Computed values

1. RbBi2VO6 (Cc): G₀W₀@r2SCAN (with r2SCAN's spin-orbit coupling added) calculated direct QP gap (G₀W₀+SOC) 4.55 eV, calculated ΔEg (direct minus fundamental, SOC-corrected G0W0) 0.03 eV
2. Be2GaAl5Si2N10 (P21): G₀W₀@r2SCAN (with r2SCAN's spin-orbit coupling added) calculated direct QP gap (G₀W₀+SOC) 6.67 eV, calculated ΔEg (direct minus fundamental, SOC-corrected G0W0) 0.00 eV
3. TeSe (P1, triclinic): G₀W₀@r2SCAN (with r2SCAN's spin-orbit coupling added) calculated direct QP gap (G₀W₀+SOC) 0.87 eV, calculated ΔEg (direct minus fundamental, SOC-corrected G0W0) 0.04 eV
4. Ga2TeSe2 (I41md, tetragonal): G₀W₀@r2SCAN (with r2SCAN's spin-orbit coupling added) calculated direct QP gap (G₀W₀+SOC) 2.90 eV, calculated ΔEg (direct minus fundamental, SOC-corrected G0W0) 0.10 eV
5. Li2CdSnTe4 (Pmn21): G₀W₀@r2SCAN (with r2SCAN's spin-orbit coupling added) calculated direct QP gap (G₀W₀+SOC) 1.95 eV, calculated ΔEg (direct minus fundamental, SOC-corrected G0W0) 0.00 eV
6. BaHfSe3 (Pnma, orthorhombic): G₀W₀@r2SCAN (with r2SCAN's spin-orbit coupling added) calculated direct QP gap (G₀W₀+SOC) 1.37 eV, calculated ΔEg (direct minus fundamental, SOC-corrected G0W0) 0.00 eV
7. LiSrAs (Pnma): G₀W₀@r2SCAN (with r2SCAN's spin-orbit coupling added) calculated direct QP gap (G₀W₀+SOC) 2.10 eV, calculated ΔEg (direct minus fundamental, SOC-corrected G0W0) 0.00 eV
8. InSe (I4/m): G₀W₀@r2SCAN (with r2SCAN's spin-orbit coupling added) calculated direct QP gap (G₀W₀+SOC) 2.33 eV, calculated ΔEg (direct minus fundamental, SOC-corrected G0W0) 0.04 eV
9. As2Te3 (Cmc21): G₀W₀@r2SCAN (with r2SCAN's spin-orbit coupling added) calculated direct QP gap (G₀W₀+SOC) 1.84 eV, calculated ΔEg (direct minus fundamental, SOC-corrected G0W0) 0.47 eV
10. W9Se13S17 (P1): G₀W₀@r2SCAN (with r2SCAN's spin-orbit coupling added) calculated direct QP gap (G₀W₀+SOC) 2.14 eV, calculated ΔEg (direct minus fundamental, SOC-corrected G0W0) 0.04 eV
11. orthorhombic SrPbO3 (Pnma): G₀W₀@r2SCAN (with r2SCAN's spin-orbit coupling added) calculated direct QP gap (G₀W₀+SOC) 1.55 eV, calculated ΔEg (direct minus fundamental, SOC-corrected G0W0) 0.00 eV
12. ReSeS (P-1, triclinic): G₀W₀@r2SCAN (with r2SCAN's spin-orbit coupling added) calculated direct QP gap (G₀W₀+SOC) 1.58 eV, calculated ΔEg (direct minus fundamental, SOC-corrected G0W0) 0.00 eV